[GGA-PBE] 2H delafossite CuInO₂, +2.4% [112̄0]/[0001] shear strain: energy relative to the unstrained cell = 0.494 meV/atom, shear stress = 0.452 GPa